DFT results

Cu1 In1 O3 S1 Sr2 in No. 129, (100) surface plane, Cu1 In1 O3 S1 Sr2 termination above Cu1 In1 O3 S1 Sr2
functional: DFT-r2SCAN
depth of empty surface states below the conduction band minimum: 0.76 eV
mean in-plane tensile surface stress: 0.6 N/m

Ba1 O8 P2 Zn2 in No. 14, Ba on the Zn site (BaZn), site 4e at 0.43 0.07 0.71
functional: DD-RSH-CAM
(1+/0) thermodynamic transition level above the valence band edge: 2.27 eV
donor ionization energy (1+/0): 6.63 eV

In1 P3 Si1 in No. 62, vacant P site (VP), site 8d at 0.1 0.07 0.59, in the growth that favours it most
functional: r2SCAN with HSE06 band edges
defect formation energy at mid-gap: 2.05 eV

N4 P2 Zn1 in No. 148, (10-11) surface plane, ZnN3 termination above PN
functional: DFT-r2SCAN
surface energy: 2.16 J m-2

Al3 As4 Ga1 in No. 215, (210) surface plane, half a layer of Al termination above half a layer of As, Al (out of GaAl) and 2 As, from the bulk band edges
functional: DFT-r2SCAN
E_vac − E_CBM: 3.90 eV

wurtzite AlAs in P63mc, O on As's site
functional: r2SCAN with HSE06 band edges
zero-phonon line for hole capture in charge state 0: 1.31 eV
Franck–Condon shift for hole capture at charge 0: 0.48 eV
average phonon energy for hole capture in charge state 0: 31 meV
lower-bound Huang-Rhys factor for capture of a hole by the defect with charge 0: 15.3
classical activation energy for non-radiative capture of a hole by the defect with charge 0: 0.36 eV
Eem (radiative h⁺ capture, initial charge 0): 0.83 eV

Ca4InO5 in I4/m, (100) surface, ending in CaO over CaO and InO
functional: DFT-r2SCAN
WF: 3.62 eV

sinoite (Si2ON2), Cu atom occupying a Si lattice site (CuSi)
functional: r2SCAN with HSE06 band edges
(1+/0) thermodynamic transition level above the valence band edge: 0.48 eV
donor ionization energy (1+/0): 6.12 eV
acceptor ionization energy (0/1-): 1.67 eV
(0/1-) thermodynamic transition level below the conduction band edge: 4.94 eV
(1-/2-) thermodynamic transition level above the valence band edge: 3.13 eV
(1-/2-) thermodynamic transition level below the conduction band edge: 3.48 eV

hexagonal Mn3Ge in No. 194, dilute Hf solute
functional: DFT-r2SCAN
remark: it replaces Mn
enthalpy of dissolution per solute atom at saturation: 1.31 eV
misfit volume ΔV: 12.2 Å³ per solute atom
μ_solute: -0.4 μB

Lu2 O7 Ti2 in No. 12, (111) surface plane, O termination above O and Lu
functional: DFT-r2SCAN
mean in-plane tensile surface stress: 0.2 N/m

As1 K3 in No. 194, (10-11) surface plane, K termination above 2 K
functional: r2SCAN+rVV10
surface energy: 0.32 J m-2

Fe4 O11 Sr4 in No. 65, neutral vacant Sr site (VSr), site 2b at 0.5 0 0, Sr-rich
functional: r2SCAN+U
formation energy: 8.68 eV

MgGe2O5 in P-1, Al on Ge's site, site 1b at 0 0 0.5
functional: r2SCAN with HSE06 band edges
remark: further charges may be stable
unpaired electron count at charge 0: 1
unpaired electron count at charge -1: 0.00

Bi1 Ca1 I1 Sr1 in No. 166
functional: r2SCAN+rVV10
calculated Eg (1L): 2.17 eV
calculated lowest single-layer direct bandgap: 2.36 eV
calculated Eg (monolayer, with SOC): 1.72 eV

B2 HoHg, (100) surface plane, Ho termination above Hg
functional: DFT-r2SCAN
WF: 3.29 eV

Cd1 Cu2 Ge1 S2 Se2 in No. 42, (111) surface plane, half a layer of Cd termination above S, from the bulk band edges
functional: DFT-r2SCAN
E_vac − E_CBM: 4.81 eV

Au2 Si1 Sr1 Te4 in No. 23, (010) surface plane, AuTe2 termination above SrSi
functional: r2SCAN+rVV10
mean in-plane tensile surface stress: 1.2 N/m

BiNi9TeS8 in P4/mmm
functional: DFT-r2SCAN
DOS(EF) (with SOC): 0.49 per eV per atom

F3 K2 O2 V1 in No. 62, (101) surface plane, 2 O termination above K
functional: DFT-r2SCAN
outward shift δz of outer O atoms with respect to mid-slab: -0.01 Å

Ag1 Fe1 O8 S2 in No. 12, (001) surface plane, half a layer of Ag termination above O, from the bulk band edges
functional: r2SCAN+U
ionization potential (IP): 5.91 eV

zinc-blende SiGe in No. 216, defect pair of a C atom occupying a Si lattice site and a Ga atom occupying a Si lattice site (CSi–GaSi), an ordered alloy
functional: DFT-HSE06
remark: C_Si–Ga_Si(-1) can rearrange into a lower defect; shallow levels aren't counted
lowest-energy charge state throughout the bandgap: -1 e

delafossite CuGaO2 in R-3m, interstitial O
functional: r2SCAN with HSE06 band edges
(1+/0) thermodynamic transition level above the valence band edge: 0.78 eV
donor ionization energy (1+/0): 1.67 eV
acceptor ionization energy (0/1-): 1.88 eV
(0/1-) thermodynamic transition level below the conduction band edge: 0.57 eV

O7 Pb1 Ti3 in No. 11, neutral vacant O site (VO), site 2e at 0.83 0.25 0.94, O-rich
functional: DFT-r2SCAN
formation energy: 4.60 eV

CaSnF6 in R-3, Sn on Ca's site
functional: r2SCAN with HSE06 band edges
remark: further charges may be stable
(2+/0) thermodynamic transition level above the valence band edge: 4.43 eV
(2+/0) thermodynamic transition level below the conduction band edge: 3.72 eV